[r²SCAN] ZnHf6N3(100) surface in P2_1/m: surface formation energy = 1.76 J/m2
[r²SCAN] ThNi2P2 in P4/nmm, (100) surface, no spin: surface formation energy = 1.25 J/m2
[r²SCAN] Hf14ZrMoO32(101) surface in P1: surface formation energy = 1.55 J/m2
[r²SCAN] Hf2InN in P63/mmc, (10-10) surface: surface formation energy = 1.52 J/m2
[r²SCAN] Ta3AlC(011) surface in Cmcm: surface formation energy = 2.77 J/m2
[r²SCAN] HgIn4P4S in R3m, (11-23) surface: surface formation energy = 0.70 J/m2
[r²SCAN] Ba3SrCa2W2O12(103) surface in P1: surface formation energy = 1.14 J/m2
[r2SCAN+U] Y16Mo15O48Se(11-1) surface in P-1: surface formation energy = 1.46 J/m2
[r2SCAN+rVV10] Pd2Te(001) surface in Pnma: surface formation energy = 0.77 J/m2
[PBEsol] Sc5Te2(110) surface in Cmcm: surface formation energy = 1.04 J/m2
[r²SCAN] Cu11Ga3 in Amm2, (100) surface: surface formation energy = 1.34 J/m2
[r²SCAN] Na2PO3 in C2/m, (11-1) surface: surface formation energy = 0.40 J/m2